Simulation summary

- low-cristobalite SiO₂(101) (single-silanol coverage: 4.9 nm⁻²), band of the bend of OH bonded to Hf and Si (one mode per cell) at the reacting site after the step O-HfCl3* + O → O-HfOCl2* + Cl (earlier: HfCl4 binds at O-H and loses Cl as HCl), in-plane cell area of 1.6 nm²: PBEsol (remark: not checked against measurements; the product may have lower forms) infrared intensity (per cell, field normal to the surface) 400 km/mol